Relaxed structures from a DFT study of Al(C2H5)2(CH3O) adsorbed on Al-terminated D023-ZrAl3(110)

They can include metastable forms and reference structures, such as a clean host or a free molecule. Learned potentials proposed many of the starting structures, and made any amorphous part.

A slab (Al67C5H13OZr18), relaxed in rev-vdW-DF2 with the first 48 atoms held:
104
Lattice="12.1265 0 0 -0.2084 12.1247 0 0 0 27.5" pbc="T T F"
Al 6.063 0 6
Al 0.993 1.01 6
Al 8.05 2.021 6
Al 2.979 3.031 6
Al 10.036 4.042 6
Al 4.966 5.052 6
Al -0.104 6.062 6
Al 6.952 7.073 6
Al 1.882 8.083 6
Al 8.938 9.094 6
Al 3.869 10.104 6
Al 10.925 11.114 6
Al 3.529 0.505 7.417
Zr 10.662 1.439 7.417
Zr 5.437 2.602 7.417
Al 0.444 3.537 7.417
Al 7.502 4.546 7.417
Zr 2.508 5.481 7.417
Zr 9.41 6.644 7.417
Al 4.416 7.579 7.417
Al 11.474 8.588 7.417
Zr 6.481 9.523 7.417
Zr 1.256 10.685 7.417
Al 8.389 11.62 7.417
Al 6.063 0 8.834
Al 0.993 1.01 8.834
Al 8.05 2.021 8.834
Al 2.979 3.031 8.834
Al 10.036 4.042 8.834
Al 4.966 5.052 8.834
Al -0.104 6.062 8.834
Al 6.952 7.073 8.834
Al 1.882 8.083 8.834
Al 8.938 9.094 8.834
Al 3.869 10.104 8.834
Al 10.925 11.114 8.834
Zr 3.451 0.581 10.25
Al 10.584 1.516 10.25
Al 5.515 2.525 10.25
Zr 0.522 3.46 10.25
Zr 7.423 4.623 10.25
Al 2.43 5.558 10.25
Al 9.488 6.567 10.25
Zr 4.495 7.502 10.25
Zr 11.396 8.665 10.25
Al 6.403 9.599 10.25
Al 1.334 10.608 10.25
Zr 8.467 11.543 10.25
Al 8.042 2.022 11.582
Al 10.042 4.046 11.56
Al 12.017 6.052 11.628
Al 1.879 8.077 11.576
Al 3.872 10.105 11.582
Al 5.851 12.119 11.586
Al 1.014 1.034 11.724
Al 2.96 3.019 11.725
Al 4.972 5.062 11.717
Al 6.941 7.061 11.711
Al 10.934 11.121 11.674
Al 8.964 9.115 11.75
Zr 10.646 1.453 13.046
Zr 5.434 2.582 13.048
Zr 6.477 9.51 13.049
Zr 1.28 10.68 13.036
Zr 2.497 5.494 13.052
Zr 9.405 6.616 13.077
Al 3.468 0.564 13.415
Al 0.477 3.517 13.411
Al 7.394 4.599 13.362
Al 4.463 7.522 13.372
Al 11.394 8.657 13.394
Al 8.477 11.514 13.405
Al 8.027 1.997 14.229
Al 9.976 3.993 14.177
Al 1.916 8.101 14.214
Al 3.888 10.103 14.233
Al 5.87 12.104 14.239
Al -0.02 6.119 14.383
Al 10.98 11.153 14.445
Al 1.009 1.036 14.545
Al 2.95 3.023 14.546
Al 4.96 5.061 14.535
Al 6.895 7.074 14.51
Al 8.879 9.057 14.809
Al 9.657 6.336 15.86
O 11.504 6.21 16.167
C 8.991 9.476 16.798
H 8.447 10.433 16.898
H 10.963 10.416 17.034
H 8.242 3.833 17.183
H 8.37 8.734 17.33
H 10.977 8.68 17.33
H 0.622 5.075 17.395
C 0.165 6.076 17.363
H 0.96 6.836 17.368
C 10.367 9.588 17.463
C 8.776 5.922 17.589
H 7.731 6.277 17.559
H 9.829 4.016 17.946
C 8.803 4.421 17.929
H 11.645 6.214 18.24
H 9.259 6.506 18.395
H 10.296 9.785 18.547
H 8.354 4.208 18.913

A slab (Al67C5H13OZr18), relaxed in rev-vdW-DF2 with the first 48 atoms held:
104
Lattice="12.1265 0 0 -0.2084 12.1247 0 0 0 27.5" pbc="T T F"
Al 6.063 0 6
Al 0.993 1.01 6
Al 8.05 2.021 6
Al 2.979 3.031 6
Al 10.036 4.042 6
Al 4.966 5.052 6
Al -0.104 6.062 6
Al 6.952 7.073 6
Al 1.882 8.083 6
Al 8.938 9.094 6
Al 3.869 10.104 6
Al 10.925 11.114 6
Al 3.529 0.505 7.417
Zr 10.662 1.439 7.417
Zr 5.437 2.602 7.417
Al 0.444 3.537 7.417
Al 7.502 4.546 7.417
Zr 2.508 5.481 7.417
Zr 9.41 6.644 7.417
Al 4.416 7.579 7.417
Al 11.474 8.588 7.417
Zr 6.481 9.523 7.417
Zr 1.256 10.685 7.417
Al 8.389 11.62 7.417
Al 6.063 0 8.834
Al 0.993 1.01 8.834
Al 8.05 2.021 8.834
Al 2.979 3.031 8.834
Al 10.036 4.042 8.834
Al 4.966 5.052 8.834
Al -0.104 6.062 8.834
Al 6.952 7.073 8.834
Al 1.882 8.083 8.834
Al 8.938 9.094 8.834
Al 3.869 10.104 8.834
Al 10.925 11.114 8.834
Zr 3.451 0.581 10.25
Al 10.584 1.516 10.25
Al 5.515 2.525 10.25
Zr 0.522 3.46 10.25
Zr 7.423 4.623 10.25
Al 2.43 5.558 10.25
Al 9.488 6.567 10.25
Zr 4.495 7.502 10.25
Zr 11.396 8.665 10.25
Al 6.403 9.599 10.25
Al 1.334 10.608 10.25
Zr 8.467 11.543 10.25
Al 8.048 2.028 11.561
Al -0.105 6.062 11.554
Al 1.886 8.089 11.582
Al 3.869 10.102 11.585
Al 5.862 12.122 11.585
Al 1.003 1.033 11.726
Al 2.973 3.029 11.702
Al 10.032 4.035 11.681
Al 4.987 5.069 11.72
Al 6.945 7.051 11.72
Al 8.948 9.095 11.708
Al 10.917 11.099 11.701
Zr 5.445 2.59 13.047
Zr 2.51 5.502 13.036
Zr 9.432 6.631 13.038
Zr 6.465 9.517 13.044
Zr 10.624 1.426 13.055
Zr 1.257 10.695 13.062
Al 0.472 3.491 13.366
Al 7.5 4.567 13.411
Al 4.491 7.51 13.423
Al 11.421 8.64 13.375
Al 8.428 11.525 13.355
Al 3.442 0.587 13.481
Al 8.013 1.97 14.196
Al -0.079 6.096 14.182
Al 1.893 8.099 14.231
Al 3.863 10.104 14.237
Al 5.838 12.11 14.235
Al 2.978 3.068 14.49
Al 4.998 5.058 14.535
Al 6.967 7.035 14.535
Al 8.947 9.077 14.513
Al 10.927 11.066 14.475
Al 10.069 4.057 14.564
Al 0.979 1.027 14.662
Al 10.554 1.442 15.886
O 0.24 1.407 16.365
C 10.08 4.225 16.617
H 8.097 5.118 16.785
H 10.603 5.188 16.765
H 8.103 3.374 17.071
H 10.708 3.507 17.181
C 8.681 4.298 17.237
H 8.46 0.952 17.313
H 9.465 10.864 17.293
C 9.544 0.921 17.52
H 1.48 2.602 17.54
C 0.917 1.657 17.605
H 1.613 0.832 17.82
C 9.718 11.644 18.03
H 10.799 11.554 18.229
H 9.711 1.67 18.314
H 8.711 4.474 18.326
H 0.178 1.729 18.416
H 9.193 11.387 18.965

A slab (Al67C5H13OZr18), relaxed in rev-vdW-DF2 with the first 48 atoms held:
104
Lattice="12.1265 0 0 -0.2084 12.1247 0 0 0 27.5" pbc="T T F"
Al 6.063 0 6
Al 0.993 1.01 6
Al 8.05 2.021 6
Al 2.979 3.031 6
Al 10.036 4.042 6
Al 4.966 5.052 6
Al -0.104 6.062 6
Al 6.952 7.073 6
Al 1.882 8.083 6
Al 8.938 9.094 6
Al 3.869 10.104 6
Al 10.925 11.114 6
Al 3.529 0.505 7.417
Zr 10.662 1.439 7.417
Zr 5.437 2.602 7.417
Al 0.444 3.537 7.417
Al 7.502 4.546 7.417
Zr 2.508 5.481 7.417
Zr 9.41 6.644 7.417
Al 4.416 7.579 7.417
Al 11.474 8.588 7.417
Zr 6.481 9.523 7.417
Zr 1.256 10.685 7.417
Al 8.389 11.62 7.417
Al 6.063 0 8.834
Al 0.993 1.01 8.834
Al 8.05 2.021 8.834
Al 2.979 3.031 8.834
Al 10.036 4.042 8.834
Al 4.966 5.052 8.834
Al -0.104 6.062 8.834
Al 6.952 7.073 8.834
Al 1.882 8.083 8.834
Al 8.938 9.094 8.834
Al 3.869 10.104 8.834
Al 10.925 11.114 8.834
Zr 3.451 0.581 10.25
Al 10.584 1.516 10.25
Al 5.515 2.525 10.25
Zr 0.522 3.46 10.25
Zr 7.423 4.623 10.25
Al 2.43 5.558 10.25
Al 9.488 6.567 10.25
Zr 4.495 7.502 10.25
Zr 11.396 8.665 10.25
Al 6.403 9.599 10.25
Al 1.334 10.608 10.25
Zr 8.467 11.543 10.25
Al 6.073 0.005 11.567
Al 8.041 2.02 11.584
Al 10.035 4.043 11.588
Al -0.097 6.065 11.587
Al 1.881 8.081 11.587
Al 3.87 10.113 11.586
Al 0.979 0.999 11.669
Al 2.953 3.009 11.748
Al 4.98 5.06 11.715
Al 6.956 7.077 11.692
Al 8.959 9.112 11.722
Al 10.901 11.093 11.726
Zr 10.634 1.452 13.046
Zr 9.438 6.636 13.043
Zr 6.474 9.549 13.04
Zr 1.261 10.66 13.036
Zr 5.434 2.6 13.091
Zr 2.521 5.487 13.056
Al 3.415 0.598 13.405
Al 0.524 3.463 13.375
Al 7.424 4.645 13.352
Al 4.492 7.528 13.433
Al 11.419 8.642 13.402
Al 8.439 11.569 13.424
Al 8.06 2.045 14.222
Al 10.036 4.052 14.24
Al -0.078 6.047 14.242
Al 1.89 8.068 14.237
Al 3.859 10.106 14.232
Al 5.819 12.095 14.201
Al 0.934 0.962 14.437
Al 6.989 7.113 14.465
Al 8.962 9.111 14.54
Al 10.906 11.091 14.544
Al 4.953 5.115 14.62
Al 2.934 3.089 14.765
Al 5.609 2.723 15.895
O 5.455 4.528 16.346
C 2.512 2.916 16.76
H 1.44 1.005 16.93
H 1.582 3.504 16.872
H 3.185 0.858 17.173
H 8.167 1.427 17.219
H 3.268 3.473 17.343
H 5.751 0.675 17.432
C 2.323 1.519 17.359
H 6.276 6.04 17.514
C 6.017 1.739 17.569
C 5.502 5.258 17.579
H 4.526 5.729 17.773
C 7.495 1.851 17.986
H 7.807 2.898 18.134
H 2.154 1.546 18.45
H 5.362 2.104 18.381
H 5.747 4.572 18.401
H 7.705 1.313 18.924

A slab (Al67C5H13OZr18), relaxed in rev-vdW-DF2 with the first 48 atoms held:
104
Lattice="12.1265 0 0 -0.2084 12.1247 0 0 0 27.5" pbc="T T F"
Al 6.063 0 6
Al 0.993 1.01 6
Al 8.05 2.021 6
Al 2.979 3.031 6
Al 10.036 4.042 6
Al 4.966 5.052 6
Al -0.104 6.062 6
Al 6.952 7.073 6
Al 1.882 8.083 6
Al 8.938 9.094 6
Al 3.869 10.104 6
Al 10.925 11.114 6
Al 3.529 0.505 7.417
Zr 10.662 1.439 7.417
Zr 5.437 2.602 7.417
Al 0.444 3.537 7.417
Al 7.502 4.546 7.417
Zr 2.508 5.481 7.417
Zr 9.41 6.644 7.417
Al 4.416 7.579 7.417
Al 11.474 8.588 7.417
Zr 6.481 9.523 7.417
Zr 1.256 10.685 7.417
Al 8.389 11.62 7.417
Al 6.063 0 8.834
Al 0.993 1.01 8.834
Al 8.05 2.021 8.834
Al 2.979 3.031 8.834
Al 10.036 4.042 8.834
Al 4.966 5.052 8.834
Al -0.104 6.062 8.834
Al 6.952 7.073 8.834
Al 1.882 8.083 8.834
Al 8.938 9.094 8.834
Al 3.869 10.104 8.834
Al 10.925 11.114 8.834
Zr 3.451 0.581 10.25
Al 10.584 1.516 10.25
Al 5.515 2.525 10.25
Zr 0.522 3.46 10.25
Zr 7.423 4.623 10.25
Al 2.43 5.558 10.25
Al 9.488 6.567 10.25
Zr 4.495 7.502 10.25
Zr 11.396 8.665 10.25
Al 6.403 9.599 10.25
Al 1.334 10.608 10.25
Zr 8.467 11.543 10.25
Al 8.044 2.018 11.636
Al 10.04 4.037 11.568
Al -0.096 6.065 11.584
Al 1.88 8.08 11.587
Al 3.865 10.108 11.575
Al 5.859 12.123 11.556
Al 0.997 1.022 11.718
Al 2.963 3.021 11.709
Al 4.983 5.062 11.716
Al 6.954 7.074 11.691
Al 8.958 9.118 11.724
Al 10.904 11.107 11.727
Zr 5.432 2.573 13.041
Zr 9.436 6.643 13.034
Zr 6.469 9.539 13.045
Zr 1.252 10.668 13.043
Zr 10.644 1.46 13.056
Zr 2.521 5.473 13.077
Al 7.45 4.599 13.332
Al 3.435 0.553 13.366
Al 0.505 3.476 13.4
Al 11.409 8.658 13.422
Al 8.416 11.608 13.436
Al 4.516 7.481 13.488
Al 10.061 4.059 14.2
Al -0.088 6.068 14.235
Al 1.888 8.076 14.237
Al 3.854 10.083 14.214
Al 5.803 12.104 14.181
Al 8.02 2.081 14.429
Al 0.99 1.013 14.534
Al 2.961 3.013 14.508
Al 7.013 7.091 14.471
Al 8.95 9.122 14.543
Al 10.895 11.119 14.549
Al 4.996 5.004 14.629
Al 5.849 2.634 15.991
O 5.573 4.479 16.337
H 8.797 1.572 16.352
H 3.85 12.072 16.62
C 7.917 2.177 16.666
H 8.873 4.15 16.789
H 7.416 1.453 17.336
H 5.425 11.879 17.414
C 4.663 0.278 17.482
C 4.823 1.801 17.487
H 3.821 2.272 17.509
C 8.447 3.383 17.457
C 5.157 5.121 17.555
H 4.057 5.165 17.607
H 5.562 6.145 17.578
H 7.65 3.881 18.028
H 9.232 3.093 18.174
H 5.312 2.118 18.431
H 5.534 4.561 18.421
H 3.953 12.022 18.389

A slab (Al67C5H13OZr18), relaxed in rev-vdW-DF2 with the first 48 atoms held:
104
Lattice="12.1265 0 0 -0.2084 12.1247 0 0 0 27.5" pbc="T T F"
Al 6.063 0 6
Al 0.993 1.01 6
Al 8.05 2.021 6
Al 2.979 3.031 6
Al 10.036 4.042 6
Al 4.966 5.052 6
Al -0.104 6.062 6
Al 6.952 7.073 6
Al 1.882 8.083 6
Al 8.938 9.094 6
Al 3.869 10.104 6
Al 10.925 11.114 6
Al 3.529 0.505 7.417
Zr 10.662 1.439 7.417
Zr 5.437 2.602 7.417
Al 0.444 3.537 7.417
Al 7.502 4.546 7.417
Zr 2.508 5.481 7.417
Zr 9.41 6.644 7.417
Al 4.416 7.579 7.417
Al 11.474 8.588 7.417
Zr 6.481 9.523 7.417
Zr 1.256 10.685 7.417
Al 8.389 11.62 7.417
Al 6.063 0 8.834
Al 0.993 1.01 8.834
Al 8.05 2.021 8.834
Al 2.979 3.031 8.834
Al 10.036 4.042 8.834
Al 4.966 5.052 8.834
Al -0.104 6.062 8.834
Al 6.952 7.073 8.834
Al 1.882 8.083 8.834
Al 8.938 9.094 8.834
Al 3.869 10.104 8.834
Al 10.925 11.114 8.834
Zr 3.451 0.581 10.25
Al 10.584 1.516 10.25
Al 5.515 2.525 10.25
Zr 0.522 3.46 10.25
Zr 7.423 4.623 10.25
Al 2.43 5.558 10.25
Al 9.488 6.567 10.25
Zr 4.495 7.502 10.25
Zr 11.396 8.665 10.25
Al 6.403 9.599 10.25
Al 1.334 10.608 10.25
Zr 8.467 11.543 10.25
Al 8.046 2.025 11.556
Al 12.019 6.063 11.558
Al 1.884 8.09 11.583
Al 3.866 10.101 11.586
Al 5.859 12.121 11.584
Al 1.006 1.032 11.726
Al 2.976 3.031 11.698
Al 10.035 4.035 11.662
Al 4.989 5.07 11.723
Al 6.947 7.052 11.723
Al 8.95 9.096 11.716
Al 10.917 11.097 11.703
Zr 10.627 1.43 13.034
Zr 5.444 2.59 13.049
Zr 2.509 5.505 13.036
Zr 6.464 9.518 13.043
Zr 9.433 6.625 13.054
Zr 1.252 10.696 13.07
Al 0.481 3.49 13.339
Al 7.496 4.568 13.436
Al 4.488 7.513 13.42
Al 11.415 8.649 13.388
Al 8.435 11.526 13.357
Al 3.432 0.593 13.497
Al 8.018 1.966 14.183
Al -0.08 6.101 14.185
Al 1.892 8.102 14.233
Al 3.862 10.107 14.237
Al 5.84 12.11 14.232
Al 2.976 3.074 14.483
Al 10.095 4.036 14.519
Al 4.993 5.061 14.54
Al 6.958 7.042 14.538
Al 8.944 9.086 14.529
Al 10.913 11.09 14.491
Al 0.942 1.032 14.664
Al 10.555 1.649 15.893
O 0.241 1.468 16.376
C 10.27 4.035 16.626
H 11.037 4.827 16.712
H 8.608 5.438 16.787
H 8.882 12.021 16.968
H 8.142 3.763 17.1
C 9.358 0.916 17.306
H 8.404 1.476 17.291
H 1.392 2.95 17.299
H 10.691 3.251 17.293
C 8.947 4.499 17.252
C 1.005 1.938 17.501
H 1.85 1.255 17.675
H 9.038 4.674 18.337
H 0.369 1.96 18.396
C 9.894 0.857 18.744
H 10.813 0.253 18.808
H 10.13 1.859 19.138
H 9.165 0.408 19.44
